First-principles data

Crystal  Space group  Case  Method  Result
indium telluride InTe  R3m  same cell size and shape as InSe  PBE+D3(BJ)  lowest optical phonon at the zone centre (negative if imaginary) 36.55 cm⁻¹
indium gallium sulfide InGaS$_{2}$  R3m  -  PBE+D3(BJ)  lowest optical phonon at the zone centre (negative if imaginary) 55.37 cm⁻¹
PrYO$_{2}$F$_{2}$  R3m  -  SevenNet-0 (machine-learned potential)  lowest optical phonon at the zone centre (negative if imaginary) 109.6 cm⁻¹
indium gallium antimonide InGaSb$_{2}$  P3m1  -  PBE+D3(BJ)  lowest optical phonon at the zone centre (negative if imaginary) 58.76 cm⁻¹
MgGeN$_{2}$  P3m1  (0001)-plane biaxial strain: -1.5%  DFT (PBEsol)  lowest optical phonon at the zone centre (negative if imaginary) 146.9 cm⁻¹
Ge$_{2}$SSe  -  ultrathin sheet, strained +1% along both in-plane axes  DFT (PBEsol)  lowest optical phonon at the zone centre (negative if imaginary) 74.53 cm⁻¹
yttrium scandium indium nitride YSc$_{2}$InN$_{4}$  I4/mmm  strained +4.5% in shear between [110] and [001]  DFT (PBEsol)  lowest optical phonon at the zone centre (negative if imaginary) 108.2 cm⁻¹
cesium silver oxide CsAgO  I4/mmm  (001)-plane biaxial strain: -1%  DFT (PBE)  lowest optical phonon at the zone centre (negative if imaginary) 33.99 cm⁻¹
cubic ThO$_{2}$  -  strained +5.4% in shear between [001] and [110]  DFT (PBEsol)  lowest optical phonon at the zone centre (negative if imaginary) 262.9 cm⁻¹
BaAg2ZrTe4  Cmm2  at 2 GPa  DFT (PBE)  lowest optical phonon at the zone centre (negative if imaginary) 35.96 cm⁻¹
Nb-W-Al compound NbWAl  P$\bar{6}$m2  -  DFT (PBEsol)  lowest optical phonon at the zone centre (negative if imaginary) -218.5 cm⁻¹
HfNbNO3  P21  -  DFT (PBEsol)  lowest optical phonon at the zone centre (negative if imaginary) 126.2 cm⁻¹; mean electronic relative permittivity 7.139; long-wavelength refractive index (mean over directions) 2.672